Compound & Space group & Functional & K0 [GPa] & measured \\
\hline
Y2ScAlN4 & I-4 & PET-OMat-S (machine-learned potential) & 131 & - \\
La8Ag6CuAu & I4/mmm & PET-OMat-S (machine-learned potential) & 51 & - \\
Ca4LaSe5 & I4/mmm & PET-OMat-S (machine-learned potential) & 52 & - \\
Pd4Si & Fdd2 & HSE & 154 & Pd4Si (amorphous): bulk modulus 182 GPa (293 K) \\